Calculated properties

Crystal & Space group & Theory & Lowest optical phonon frequency at Γ (imaginary shown as negative) [cm^-1] \\
\hline
ScNbO₄ & P4̄m2, tetragonal & GGA-PBEsol & -141.9 \\